DFT results

monoclinic La$_{15}$Ni$_{8}$O$_{32}$ in Cm, carbon interstitial (C$_\text{i}$) / DFT (r2SCAN) / binding energy of an extra carbon atom to the host lattice -0.13 eV / volume occupied by a single inserted C atom 40.0 Å3 / change in total magnetic moment of the cell on adding one C atom 4 μ_B